{"formula": "ordered Sc₀.₂₅Ga₀.₂₅Al₀.₅N", "sg": "Cmmm", "case": "(100) plane strained biaxially by +2%", "xc": "PBEsol", "lowest zone-centre optic mode frequency (negative when imaginary) [cm^-1]": 170.4}